Pt3SSe5, neutral Pt vacancy (next to 2 S and 4 Se) in a sheet, 27-atom cell, from the pure elements | GGA-PBE (remark: doubtful: it includes the strain energy of another functional's geometry) | formation energy: 2.8 eV
Ga3P2As (space group P3m1), neutral Ga vacancy (next to 4 P), 24-atom cell, from the pure elements | GGA-PBE | formation energy: 4.0 eV
LuScSi2O7 (space group C2), Lu_i^× center, 33-atom cell, from the pure elements | MACE-MPA-0+D3(BJ) (machine-learned potential) | formation energy: 2.0 eV
GeSi3C3Sn (space group P3m1), V_C^× center (site 1 of 3), 32-atom cell, from the pure elements | GGA-PBE (remark: doubtful: it includes the strain energy of another functional's geometry) | formation energy: 2.5 eV
K2AgBi (space group Cmcm), neutral Ag vacancy, 32-atom cell, from the pure elements | GGA-PBE (remark: doubtful: the k-mesh, or the interpolation on it, may be too coarse) | formation energy: 0.8 eV
Suzuki-type Li6MgCl8 (space group Fm-3m), V_Cl^× center (5-fold site), 30-atom cell, from the pure elements | GGA-PBEsol | formation energy: 4.5 eV
Mg2GaAl3O8 (space group Cm), V_O^× center (site 1 of 8), 28-atom cell, from the pure elements | MACE-MPA-0 (machine-learned potential) | formation energy: 7.1 eV
W2MoGeSi5 (space group Cm), neutral Mo-on-W antisite (next to 3 Ge and 7 Si), 27-atom cell, from the pure elements | MACE-MPA-0 (machine-learned potential) | formation energy: -0.5 eV